Computed values

Compound	Space group	Functional	Remark	E_mix (ref. La2Cu4P3 and La2Cu4As3, both I-4m2) [meV atom⁻¹]
La2Cu4As2P	C222_1, no. 20	optPBE-vdW	doubtful: it includes the strain energy of another functional's geometry	15.37